First-principles data

compound	symmetry	case	theory	result
KCdSb	P6_3/mmc	-	DFT (PBEsol)	formation energy -0.36 eV/atom
Cd5SeTe4	R3m	-	r2SCAN meta-GGA	lowest optical phonon at the zone centre (negative if imaginary) 21.27 cm⁻¹
ScGaAl2N4	Pm	at 16 GPa	DSH	computed band gap 5.24 eV
CsRbZn2Bi2	P4mm	-	MACE-MPA-0 (machine-learned potential)	bulk modulus 15 GPa
Ga2Te3	Cc	-	DFT (PBEsol)	volume 30.6 Å³/atom
WIr2Cu	I4/mmm	-	DFT (PBEsol)	elastic constant C13 272.5 GPa; elastic constant C33 475.1 GPa; elastic constant C44 165.4 GPa; Poisson's ratio (Hill average) 0.318; longitudinal speed of sound in a polycrystal 5.165 km/s; transverse speed of sound in a polycrystal 2.671 km/s
CdHg3Te4	I-42m	at p = 2 GPa	DFT-LDA	volume 32.5 Å³/atom
HfTiMnPt	P4mm	-	OFR2	density of states within about 0.2 eV of the Fermi level 0.594 states/eV per atom; mean Fermi velocity 3.968 10⁵ m/s